Computed values

Calculations on the reaction ScHCp2* → ScCp2* + H* on Al/Sc-terminated Al3Sc(111) with rev-vdW-DF2 yield a length of the breaking Sc-H bond in the transition state of 2.79 Å, a transition-state imaginary-mode wavenumber with immobile slab atoms, sign dropped of 405 cm-1, a total net Bader charge of the adsorbed species in the TS geometry of -0.63 e and a change in forward activation energy on including zero-point energy of -0.04 eV.